BHF_ads on iridium (100) was studied in rev-vdW-DF2 (remark: some starts fell apart, so it may be short-lived), where its shortest bond from adsorbate B to surface Ir equals 2.24 Å, its B-H bond length within the adsorbate equals 1.22 Å and its B-F bond length within the adsorbate equals 1.35 Å.